First-principles data

At the r2SCAN+rVV10 with HSE06 band edges level, an In-on-Se antisite in Mg2In2Se5 [P-3m1] (Wyckoff 2d, x = 1/3, y = 2/3, z = 0.4) (remark: further charges may be stable) shows a luminescence band width at 300 K for capture of a hole by the defect with charge 0 of 0.34 eV.

According to r2SCAN, type-II clathrate germanium (110) (terminated by 2 Ge, with 3 Ge beneath) has a γ_surf of 0.95 J m-2. As measured, Ge (phase not stated) has a surface energy of 0.76 J/m² (single crystal, (111) face, 1209 K).

According to HSE06, a Ga monovacancy in chalcopyrite silver gallium selenide [I-42d] (remark: further charges may be stable) has a charge-state transition level (-3/-2) referenced to the VBM of 1.10 eV and a charge-state transition level (-3/-2) under the CBM of 0.34 eV.

At the r2SCAN level, Th6Mn23-type Zr6Fe23 (100) [Fm-3m] (terminated by 4 Fe, with 4 Fe and Zr beneath and, on the other side, Zr4Fe3-terminated, with 4 Fe beneath) shows an averaged surface energy E_surf of 2.17 J m-2 and a mean tensile surface stress τ (in-plane average) of 1.7 N/m.

At the r2SCAN level, the (110) surface of La3Rh4Sn13 [Pm-3n] (ending in half a plane of Rh2Sn over 3 Sn) shows a γ_surf of 0.78 J m-2.

At the r2SCAN+rVV10 level, a chemically disordered alloy of Ga0.5In0.5Se [R3m] shows a mixing energy of 14.1 meV per atom, a regular solution parameter Ω of 0.113 eV per shared site, a crystallographic density D_x of 5.27 g/cm3 and a relative volume deviation from Vegard's law of 0.3 %.

At the HSE06 level, rhombohedral barium titanate (11-20) (terminated by a half layer of O, with BaTiO beneath, from the bulk band edges) shows an ionization potential of 6.93 eV.

At the r2SCAN with HSE06 band edges level, interstitial Ga in InGa3N4 [P-43m] (remark: further charges may be stable) shows a charge-state transition level (+2/+3) referenced to the VBM of 1.99 eV, a charge-state transition level (+2/+3) under the CBM of 0.15 eV, a charge-state transition level (+1/+2) referenced to the VBM of 2.08 eV, a charge-state transition level (+1/+2) under the CBM of 0.06 eV, a charge-state transition level (0/+1) referenced to the VBM of 2.13 eV and a charge-state transition level (0/+1) under the CBM of 0.02 eV.

According to HSE06, the complex formed by La-site Zr and La-site Si in hexagonal lanthanum oxide (remark: the host may rearrange around Si_La–Zr_La(0)) has an association energy (energy cost of separating the pair) for Si_La′ + Zr_La^• -> (Si_La-Zr_La)^× of 0.70 eV.

At the r2SCAN+rVV10 level, Fr2LiGaAs2 [Ibam] shows an enthalpy of formation of -0.67 eV per atom.

At the r2SCAN level, cubic cadmium indium sulfide (100) (terminated by a half layer of Cd, with 2 S beneath) shows an averaged surface energy E_surf of 0.51 J m-2, an energy of occupied surface states above the valence band maximum of 0.61 eV and a mean tensile surface stress τ (in-plane average) of 0.5 N/m.

According to r2SCAN with HSE06 band edges, an interstitial H atom in magnesium germanium nitride (MgGeN2) [Cm] has a charge-state transition level (-1/+1) referenced to the VBM of 2.40 eV and a charge-state transition level (-1/+1) under the CBM of 0.36 eV.

According to r2SCAN, LaAgIn5 (100) [P4/mmm] (terminated by a half layer of In, with LaAgIn2 beneath) has a WF of 4.08 eV.

According to HSE06, a chemically disordered alloy of Sc0.25Ga0.75TaO4 [P2/c] has an energy gap E_g from the VBM to the CB valley at k ≈ (0.29, 0.49, 0.35) of 5.45 eV, an energy gap E_g from the VBM to the CB valley at k ≈ (0.12, 0, 0.36) of 5.46 eV, a band gap to the lowest conduction band at (0, 0.5, 0) on the Brillouin zone boundary of 5.62 eV, an energy gap E_g from the VBM to the CB valley at k ≈ (0.36, 0, −0.39) of 5.68 eV and an energy gap E_g from the VBM to the CB valley at k ≈ (0.05, 0.5, 0.34) of 5.69 eV.

At the r2SCAN level, a neutral Ba monovacancy in Ba3Mo2O9 [R-3c] (Ba-rich limit) shows an energy of formation of 9.07 eV.

According to r2SCAN+rVV10, MnF5 (001) [P2_1] (terminated by a half layer of F, with F, Mn, a half layer of F and F beneath) (remark: The electron affinity lies outside the usual range, so it may be wrong) has a local magnetic moment of the topmost Mn atoms of 1.65 Bohr magnetons.

At the r2SCAN level, Y2IrAgC (001) [P4/mmm] (terminated by a half layer of IrAg, with Y2C beneath) shows a WF of 3.68 eV.

According to r2SCAN, the complex formed by Sn-site Al and Sn-site Al in rutile tin dioxide has an association energy (energy cost of separating the pair) for Al_Sn^× + Al_Sn^× -> (Al_Sn-Al_Sn)^× of -0.08 eV, an association energy (energy cost of separating the pair) for Al_Sn′ + Al_Sn^× -> (Al_Sn-Al_Sn)′ of 0.10 eV and an association energy (energy cost of separating the pair) for Al_Sn′ + Al_Sn′ -> (Al_Sn-Al_Sn)′′ of -0.45 eV.

At the r2SCAN with HSE06 band edges level, Se-site Br in magnesium scandium selenide spinel shows a charge-state transition level (0/+1) referenced to the VBM of 2.00 eV and a charge-state transition level (0/+1) under the CBM of 0.03 eV.

At the r2SCAN+U level, SrNi2F6 (10-11) [P-31m] (F-terminated, with F and Ni beneath) shows a local magnetic moment of the topmost Ni atoms of 1.71 Bohr magnetons.

At the r2SCAN+rVV10 level, ZnBeTe2 (100) [Pmn2_1] (ZnBeTe2-terminated, with ZnBeTe2 beneath, from the bulk band edges) shows an electron affinity (EA) of 3.11 eV.

According to r2SCAN+rVV10 with HSE06 band edges, a Sc monovacancy in Sc2TeS2 [Immm] (at the chemical potential limit most favorable to the defect) (remark: further charges may be stable) has a formation energy ΔE_f with the Fermi level at the center of the bandgap of 2.20 eV.

At the r2SCAN level, Zr4GaN2 [Cmcm] shows a V/N of 15.7 A^3/atom.

At the r2SCAN level, V7Ge (101) [I4/mmm] (Ge-terminated, with V beneath) shows a WF of 4.70 eV.